{"compound": "amorphous Al₂O₃ surface at a coverage of 7.2 OH per nm²", "system": "surface Al atom (bonded to 5 O, and to N of the adsorbate; 1.9 Å below the adsorbate-free surface's top heavy atom) beside intact adsorbed pyridine, surface concentration Γ = 0.90 nm⁻²", "method": "PBEsol ΔSCF on r2SCAN+rVV10 geometries", "remark": "one small patch, and a learned potential made the glass; the surface is metastable, as it has a lower form; its calibration, in a metal, may not carry over", "Al 2p3/2 XPS peak position on a binding-energy scale zeroed at the adsorbate-free surface's vacuum level and calibrated with one measured line [eV]": 79.38}